- amorphous InGaZnO4 (cooled at 270 K/ps), Ga atom (bonded to 4 O; 3.48 Å from the defect) at an O vacancy holding one H (charge -1; as H on metal; the missing O was bonded to 2 In and 2 Ga; nearest metals Ga at 1.8 Å, Ga at 2.3 Å, In at 2.5 Å, Zn at 3.4 Å and In at 3.5 Å): LAK on r²SCAN geometries (remark: such values missed their lab check; a learned potential made the glass; the structure isn't a minimum in HSE06; it may ionize in a larger cell; metals trap two of the electrons, and in HSE06 such forms are almost never as stable as charge +1; includes a lasting rearrangement of the glass) NQCC C_Q for Ga-71 21.1 MHz